First-principles data

crystal	system	functional	W–O distance to the leaving group [angstrom]
intermediate formed during W–O scission of the WO3 model cluster WO2(OH)-OWO2OH by aqueous H3PO4	2 further explicit waters, etchant at 1 mol/L, a path on which the metal first binds the new group; at this point: with the bond whole and a new group other than water on the metal	B3LYP-D4/C-PCM	1.857